Simulation summary

Calculations on a neutral missing Ge atom (V(Ge)) (site 4 of 4) in orthorhombic ordered Sn0.25Si0.25Ge0.5 (space group Pmc21, #26) (supercell size: 32 atoms, reference: pure elements) with PBEsol (remark: doubtful) yield a formation energy of 1.3 eV.
Calculations on a neutral Te vacancy (site 5 of 6) in SnGe6STe6 (space group Cm) (42-atom cell, from the pure elements) with LDA (remark: doubtful: it includes the strain energy of another functional's geometry) yield a formation energy of 2.1 eV.
Calculations on orthorhombic AlGa2NiRu2Ti3 (space group Amm2, #38) with PBEsol yield a volume of 14 Å³/atom.
With HSE06, we obtain for Lu substituting for Sc in 2H-ScCuO2 (space group P63/mmc) (12.5% Lu) a lattice constant a of 3.251 Å, a lattice constant c of 11.37 Å, a mean distance from the doped site to its 6 nearest neighbours of 2.201 Å and a change in volume per atom of 1.813 %.
With MACE-MPA-0 (machine-learned potential), we obtain for tetragonal ZrHfN2O (space group I4mm, #107) an energy of mixing from Zr2N2O and Hf2N2O in the I4/mmm structure of -8.072 meV/atom.
Calculations on monoclinic SnCoHf2 (space group P21/m, #11) with r2SCAN yield a volume of 19 Å³/atom.
Calculations on neutral Sb on the In site (Sb(In)) (site 7 of 8) in monoclinic ordered InP0.5As0.25Sb0.25 (space group Pm, #6) (simulation box of 32 atoms) with r2SCAN (remark: doubtful) yield a net spin moment of the cell of 0.111 μB and a largest spin moment on one atom of 0.021 μB.
With HSE12s, we obtain for the (110) surface of La5AgZn4 (space group P4/mmm) (5.3 Å film) (remark: doubtful: it includes the strain energy of another functional's geometry) a surface energy of 0.9 J/m2.
With MACE-MPA-0 (machine-learned potential), we obtain for tetragonal MoVTa4 (space group I4/mmm, #139) a shear modulus (Hill average) of 49.30 GPa, a Young's modulus (Hill average) of 137.5 GPa, a highest zone-centre vibration of the computed cell of 201.4 cm⁻¹, an energy of mixing from Ta2Mo and Ta2V in the P4/mmm structure of 3.030 meV/atom, a Poisson's ratio (Hill average) of 0.395 and a longitudinal speed of sound in a polycrystal of 4.486 km/s.
With PBEsol, we obtain for the (001) FeB-type LaSi surface (12.0 Å thick) a surface energy of 1.2 J/m2.
Calculations on the (010) monoclinic RuSrSi2 surface (space group P21/m, #11) (8.1 Å thick) with PBEsol yield a surface energy of 1.3 J/m2.
With HSE06, we obtain for the (001) monoclinic ordered RhAs0.5Sb0.5 surface (space group P21/c, #14) (14.4 Å thick) a density of states within about 0.2 eV of the Fermi level of 0.431 states/eV per atom.
With HSE06, we obtain for the (100) surface of Pb4S3Se (space group Pmmn) (4.2 Å film) an ionization potential of 5.2 eV.
With r2SCAN, we obtain for a substitutional N impurity at the Te site (N(Te)) in 1T-PdTe2 (substitution level 1/18) a substitution energy of 4.2 eV.
Calculations on the (010) orthorhombic AlNbHf2 surface (space group Cmcm, #63) (4.9 Å thick) with TM yield a density of states within about 0.2 eV of the Fermi level of 0.805 states/eV per atom.
Calculations on tetragonal Rb2AsOF5 (space group I4mm, #107) with OFR2 (remark: doubtful) yield a hole mass (harmonic mean over directions) of 3.520 m_e.